Ba2LaIrO6 [R-3], -2.4% biaxial strain in the (0001) plane / PET-OMat-S (machine-learned potential) / energy relative to the unstrained cell 7.604 meV/atom / mean in-plane stress, positive in tension -2.859 GPa
trigonal InGaAlN₃ [#156], +1.5% equibiaxial strain in (0001) / PET-OMat-S (machine-learned potential) / energy relative to the unstrained cell 5.601 meV/atom / mean in-plane stress, positive in tension 4.520 GPa